When an interstitial Fe atom (Feᵢ) in dipalladium silicide [No. 189] is calculated with optB86b-vdW on r2SCAN geometries (remark: not checked against measurements), the E_sol(Fe) vs. bulk Fe is 1.01 eV. We ran r²SCAN on a Pt-on-Al substitution (PtAl) in rhodium aluminide [No. 221] (remark: not checked against measurements) and found that its Pt impurity formation energy, referenced to bulk Pt and bulk Al is 2.36 eV.